First-principles data

Within LAK, Pb₂ScO₃F [P4/nmm] (remark: doubtful: it includes the strain energy of another functional's geometry) is found to have a formation enthalpy of -2.50 eV per atom.
Co3PdNi2 [P3m1] was studied in MACE-MPA-0 (machine-learned potential), where its formation enthalpy equals 0.07 eV per atom.
Within PBEsol, HfNb₃Pt₈ [Immm] is found to have a formation enthalpy of -0.77 eV per atom.
Within MACE-MPA-0 (machine-learned potential), WCo₅ [Cmmm] is found to have a formation enthalpy of 0.02 eV per atom.
Within HSE06, In5BP4Sb2 [Pm] (remark: doubtful: it includes the strain energy of another functional's geometry) is found to have a formation enthalpy of -0.14 eV per atom.
BaAgBr6 [R-3m] was studied in PET-MAD-S 1.6 (machine-learned potential), where its formation enthalpy equals -1.10 eV per atom.
HfVSnS₆ [Cm] was studied in r2SCAN+D3(BJ) (remark: doubtful: it includes the strain energy of another functional's geometry), where its formation enthalpy equals -1.13 eV per atom.
TaAlW₂Mo₂ [I4/mmm] was studied in HSE06, where its formation enthalpy equals 0.02 eV per atom.
Within PET-OMat-S (machine-learned potential), Ir₃Co₄ [R3m] is found to have a formation enthalpy of 0.07 eV per atom.
Hf₃Fe [Cmcm] was studied in MS0, where its formation enthalpy equals -0.11 eV per atom.
AuAsSe₄ [C2/c] was studied in HSE06, where its formation enthalpy equals 0.02 eV per atom.
Within r2SCAN+D3(BJ), C₁₄H₁₀P₂ [P2₁/c] is found to have a formation enthalpy of 0.03 eV per atom.